First-principles data

bare rutile TiO2(110), reaction MeOH → OMe* + H* (dissociative adsorption), surface supercell of 1.15 nm²
functional: r2SCAN+rVV10
remark: sensitive to the slab's thickness
length of the new H-O bond in the product: 0.97 Å
length of the new O-Ti bond in the product: 1.80 Å